Simulation summary

At the r2SCAN on r2SCAN+rVV10 geometries level, 2H-phase MoSe$_{2}$ (P63/mmc) with 4.17% Fe-for-Mo substitution (dopant concentration 6.7×10²⁰ cm⁻³) (bulk layered crystal, periodic array of neutral dopants, at the undoped r2SCAN+rVV10 lattice, site symmetry mm2, no spin-orbit coupling) (remark: not checked against measurements; another form is close in energy, and other methods may prefer it) shows a calculated mean energy of the majority-spin Fe d level in the gap above the valence band edge of 0.71 eV, a calculated majority-spin in-gap Fe d level, bottom relative to E$_{VBM}$ of 0.57 eV, a calculated upper edge of the majority-spin Fe d in-gap level relative to the VBM of 0.85 eV, an occupation of the Fe d level in the gap, majority spin of 0.0 % and a share on Fe of the majority-spin Fe d level in the gap of 37 %.